Q: What does HISS give for an As dangling bond (backed by one As, one Ga and one In) with added OH near the interface of Al2O3 on As-terminated In0.5Ga0.5As(001) (at a depth of 0.9 Å in In0.5Ga0.5As, measured from interface 1 between its upper As-terminated (001) face and Al2O3) (remark: one site in one model; a lower structure may be missing; the passivant doesn't stay bonded at the defect; the defect moves or rebonds away from this site; the same calculation in HSE06 missed its lab check)?
A: The Fermi level position above the In0.5Ga0.5As VBM where the stable charge state changes between -1 and -2 is 0.68 eV.